Calculated properties

At the r2SCAN+rVV10 level, the reaction [C2H3O2]* + HfCl4 → Cl* + [C2H3O2]HfCl3* at a full inhibitor layer of acetic acid (bound by AcOH + OH* → C2H3O2* + H2O; 3.8 per nm²), less one molecule per cell, on disordered RuO₂ on Ru(0001) with an OH density of 3.8 nm⁻² (ruthenium native-oxide model) (1.57 nm² of surface per supercell) (remark: one patch of a glass that a learned potential made; the reference layer relaxed to a lower form) shows a Bader partial charge on the reacting Ru atom in the transition-state structure of 1.46 e, a Bader partial charge on the reacting O atom in the transition-state structure of -1.22 e, a Bader partial charge on the reacting Hf atom in the transition-state structure of 2.48 e and a Bader partial charge on the reacting Cl atom in the transition-state structure of -0.55 e.
At the optB86b-vdW level, a 180°-twisted heterobilayer of HfS₂ atop ZrS₂ with the stacking sequence AbC BaC (stacking listed bottom to top, anions in uppercase, layers strained to a common in-plane lattice constant) (remark: not checked against measurements) shows a VBM relative to the vacuum level above of -6.504 eV and an E_CBM w.r.t. the vacuum above the top surface of -5.511 eV.
According to r2SCAN+rVV10, Nb-for-B substitution in a suspended h-BN monolayer (remark: depends on the cell's size; not checked against measurements) has a formation energy in the neutral charge state (chemical potentials from bcc Nb and α-B) of 6.05 eV.
At the ωB97M-V//ωB97X-D3(BJ) level, the gas-phase dissociation AlH2(NEt2) → AlH(NEt2) + H (remark: not checked against measurements) shows a BDE at 0 K of 3.73 eV.
At the r2SCAN+rVV10 level, the reaction HfI4 → HfI3* + I* on bare W(110) (1.13 nm² cell) shows a Bader partial charge on the reacting W atom in the transition-state structure of -0.19 e, a Bader partial charge on the reacting Hf atom in the transition-state structure of 1.36 e and a Bader partial charge on the reacting I atom in the transition-state structure of -0.46 e.
At the B2GP-PLYP-D3(BJ)//ωB97X-D3(BJ) level, the gas-phase ion-pair dissociation e⁻ + MnOBr₂ → MnBr₂⁺ + O⁻ + e⁻ (remark: not checked against measurements; spin-contaminated) shows a thermochemical onset at 0 K of 10.57 eV.
At the RPBE on rescaled r2SCAN geometries level, a free-standing 1.17 nm thick (10-10) film of Ru [P63/mmc] (10 atomic layers, both faces Ru-terminated and cut 0.78 Å above the next layer) (remark: functionals differ widely on its moments) shows a maximum atomic magnetic moment of 0.28 μ_B, a minimum local magnetic moment (negative if antiparallel to the largest) of 0.01 μ_B and a sum of local magnetic moments per 10-atom cell of 0.72 μ_B.
At the PBE0-D3(BJ)//ωB97X-D3(BJ) level, PF₃⁻ formation via the gas-phase ion-pair process Ir(PF₃) + e → PF₃⁻ + Ir⁺ + e (remark: not checked against measurements; a ground state's spin is unsure) shows a thermochemical onset at 0 K of 11.63 eV.